Calculated properties

## Sb2AsS2 [C2/m], Na atom occupying a Sb lattice site (Na_Sb) (5-fold site), 1 in 12
r²SCAN+rVV10+SOC results
energy of substitution: -0.71 eV

## SnPb3Se4(100) [I4/mmm], 15.2 Å film
DFT (r2SCAN) results
remark: doubtful
surface energy per unit area: 0.18 J/m^2

## FeAsO4(100) [Pmn2_1], 11.6 Å film
hybrid DFT (HSE06) results
remark: not the ground state
magnetic moment: 0.83 μB per atom

## Au3NiKC6N6 [P312], neutral interstitial H atom (H_i), 34-atom cell
DFT-PBEsol results
calculated max. energy gap near EF: 0.427 eV
calculated E_gap (HOMO-LUMO): 0.108 eV

## full-Heusler AlMn2Ti(110), 10.4 Å film
DFT (r2SCAN) results
remark: doubtful
average distance from each atom to its closest neighbor: 2.587 Å
slab thickness between the outermost nuclei: 8.714 Å
separation of the closest pair of atoms: 2.577 Å

## ZnCd2S2Te(11-20) [P3m1], 4.1 Å film
DFT (LDA) results
electron affinity χ: 3.52 eV

## TcAg2I6 [R-3], neutral Ag-site vacancy (V_Ag), 36-atom cell
r²SCAN+rVV10 results
density of states within about 0.4 eV of the Fermi energy: 0.878 states/eV per atom

## Ga2Ti6O(111) [Fm-3m], 4.6 Å film
HISS results
work function φ: 4.75 eV

## AgC4N3 [Ima2]
HSE06+D3(BJ) results
calculated max. energy gap near EF: 4.839 eV
calculated E_gap (HOMO-LUMO): 4.839 eV

## Cd5S3SeTe(010) [Imm2], 8.5 Å film
DFT-PBEsol results
surface energy per unit area: 0.34 J/m^2

## Al7Mg2Ba3 [C2/m], Cd atom occupying a Mg lattice site (Cd_Mg), 1 in 6
MS-B86bl results
remark: doubtful: it includes the strain energy of another functional's geometry
energy of substitution: -0.20 eV

## ThSe2Cl2 [C2/m], Br substituting for Cl, 1 in 12
r²SCAN+D3(BJ) results
length of lattice vector a: 6.962 Å
b: 13.37 Å
unit cell dimension c: 6.877 Å
average distance from the impurity site to the 2 nearest atoms: 2.942 Å
atomic volume change ΔΩ/Ω0: 0.940 %

## ScCuGe [P-62m], (10-10) surface, 11.1 Å film
DFT-PBEsol results
density of states within about 0.2 eV of the Fermi energy: 0.332 states/eV per atom

## Ir2Mo5Nb [P-4m2], Ti atom occupying a Mo lattice site (Ti_Mo) (site 1 of 2), 1 in 20
DFT (r2SCAN) results
energy of substitution: -1.20 eV

## BiCaO3(010) [P2_1/c], 6.0 Å film
HISS results
calculated minimum direct band gap: 2.834 eV

## Al5AgCoRu3 [Cm], neutral Ru-site vacancy (V_Ru) (next to 1 Ag, 7 Al, 2 Co and 4 Ru), 30-atom cell
hybrid DFT (HSE06) results
density of states within about 0.4 eV of the Fermi energy: 0.246 states/eV per atom
spin polarization ratio near the Fermi energy: -2.17 %
total spin magnetic moment of the cell: 8.19 μ_B
largest local magnetic moment (spin contribution): 2.465 μ_B